[HSE06] FeSc2S4 [Fd-3m]: calculated E_gap = 1.8 eV
[r2SCAN] Ca2Ni3ZnGe4 [P-4m2]: average QTAIM atomic volume of Ca = 13.1 Å³, average QTAIM atomic volume of Ni = 15.6 Å³, average QTAIM atomic volume of Zn = 14.9 Å³, average QTAIM atomic volume of Ge = 19.6 Å³
[r2SCAN+U shifted to the HSE06 gap] AgMnP2O7 [P2_1/c]: absorption threshold for vertical transitions at α = 1 μm⁻¹ = 2.91 eV, calculated absorption threshold measured from the band-gap energy = 0.09 eV, absorption threshold for vertical transitions at α = 10 μm⁻¹ = 3.05 eV, α_dir(589 nm) = 0.00 per μm, photovoltaic efficiency limit of a 0.5 μm film from direct optical transitions = 5.8 %
[HSE06] Ca2NiIrO6 [P2_1/c]: calculated smallest direct gap = 1.86 eV
[r2SCAN] Zn2GaAl3 [P63/mmc]: elastic shear modulus = 33.6 GPa, modulus of elasticity = 89.0 GPa, Poisson ratio = 0.33, mass per unit volume = 4.99 g cm⁻³, bulk modulus of elasticity = 84.9 GPa, universal anisotropy index (5G_V/G_R + K_V/K_R − 6) = 0.42
[r2SCAN] SrAg2SnF8 [P2/m]: heat of formation = -2.6 eV/atom
[r2SCAN+U] Ag4CoF7 [P-1]: magnetic ordering temperature in the mean-field approximation = 180 K, paramagnetic Curie–Weiss temperature = -186 K, spin-wave bandwidth = 23 meV, highest magnon speed = 14 km/s
[r2SCAN] hexagonal perovskite Ba3YbRu2O9: R at λ = 450 nm = 19 %, R at λ = 550 nm = 18 %, R at λ = 633 nm = 18 %, R at λ = 650 nm = 18 %
[r2SCAN+rVV10] Tl2AgPdCl6 [I4/m]: heat of formation = -0.9 eV/atom
[r2SCAN] ScTi2Mo [P4/mmm]: shortest Ti–Mo bond length = 2.70 Å, shortest Sc–Ti bond length = 3.10 Å
[r2SCAN] Au4Zn4Sn [I4/m]: average QTAIM atomic volume of Au = 21.6 Å³, average QTAIM atomic volume of Zn = 12.4 Å³, average QTAIM atomic volume of Sn = 21.6 Å³
[r2SCAN] Ba3Ga2Ge2 [Immm] (remark: metallic, and in good metals electrons carry most of the heat): Wiedemann–Franz electronic thermal conductivity at 300 K = 7.2 W/m·K, B/G = 1.52, longitudinal speed of sound = 3.60 km/s, v_t = 2.13 km/s, average sound velocity = 2.36 km/s, Debye temperature T_D = 223 K, theoretical minimum κ_L = 0.44 W/m·K